Calculated properties

Al(N(CH$_{3}$)$_{2}$)Br$_{2}$ adsorbate on Al$_{3}$Ta(110) with Al termination
functional: rev-vdW-DF2
shortest interfacial Al–Ta bond, adsorbate Al to surface Ta: 2.76 angstrom
minimum Al-Al bond length between adsorbate and surface: 2.81 angstrom
shortest interfacial Br–Al bond, adsorbate Br to surface Al: 2.58 angstrom
shortest interfacial N–Al bond, adsorbate N to surface Al: 2.02 angstrom
longest intra-adsorbate Al-Br bond length: 2.54 angstrom
d_Al–N of the adsorbed species: 1.99 angstrom